First-principles data

At the HSE level, a neutral Bi antisite on the Te site in BiSbTe (Pnma, No. 62) (supercell of 24 atoms) shows a calculated HOMO-LUMO gap of 0.000 eV.

According to r²SCAN, a Ge substitutional on Ga in a sheet of GaHgTeI (1 in every 9 substituted) (remark: doubtful) has a total magnetic moment per cell of 0.500 μ_B and a largest on-site spin moment of 0.060 μ_B.